DFT results

TbTeI (#59) | r2SCAN+rVV10 | electron mass (along a): 0.61 m_e | electron mass (along b): 0.65 m_e | electron mass (along c): 1.1 m_e
intermetallic LaFe<sub>2</sub>Ga<sub>8</sub> (#55) | r²SCAN | computed band gap: 0.0 eV
La10MgGa9O30 (P-1) | r²SCAN | volume: 12 Å³ per atom
barium lanthanum neptunium oxide Ba<sub>3</sub>LaNp<sub>2</sub>O<sub>9</sub> (#8) | r²SCAN | volume: 18 Å³ per atom
NaYO2 (C2/c) | r2SCAN shifted to the HSE06 gap | refractive index at long wavelengths: 1.81 | electronic permittivity: 3.29 | refractive index at 589 nm: 1.84 | birefringence at long wavelengths: 0.050 | birefringence at 589 nm: 0.054 | Abbe number: 41
Dy<sub>4</sub>Te<sub>3</sub>S<sub>4</sub> (#12) | r2SCAN+rVV10 | electron density of states mass: 1.0 m_e | effective density of conduction states at 300 K: 2.7e+19 per cm³ | distance to the next conduction band: 0.81 eV | hole mass: 0.72 m_e | hole density of states mass: 1.9 m_e | effective density of valence states at 300 K: 6.5e+19 per cm³
AuGe<sub>12</sub>Si<sub>16</sub>P<sub>3</sub> (#1) | r²SCAN | shear modulus: 59.2 GPa | Young's modulus: 144 GPa | Poisson ratio: 0.22 | density: 3.99 g/cm³ | hydrostatic bulk modulus: 85.3 GPa | universal anisotropy index: 0.30
SnGeP<sub>2</sub> (#46) | r²SCAN | states at Fermi level with spin-orbit coupling: 0.24 per eV per atom
YbTl3 (Pm-3m) | r²SCAN | states at the Fermi level: 0.65 per eV per atom
intermetallic Mg<sub>3</sub>Pd<sub>2</sub>Zn<sub>2</sub>Ga<sub>4</sub> (#164) | r²SCAN | absorption of a small sphere in water (400 to 700 nm): 14 μm²/μm³ | absorption of a small sphere in water (700 to 1350 nm): 3.2 μm²/μm³
intermetallic Ca<sub>2</sub>Mg<sub>3</sub>Pd<sub>2</sub> (#12) | r²SCAN | width of hyperbolic range: 0.00 eV | mean interband ε2 from 800 to 2500 nm: 35
rubidium lithium plutonium chloride Rb<sub>2</sub>LiPuCl<sub>6</sub> (#225) | r2SCAN+rVV10 | electron density of states mass: 13 m_e | effective density of conduction states at 300 K: 1.2e+21 per cm³ | distance to the next conduction band of its spin: 0.00 eV | hole density of states mass: 26 m_e | effective density of valence states at 300 K: 3.3e+21 per cm³ | distance to the next valence band of its spin: 0.23 eV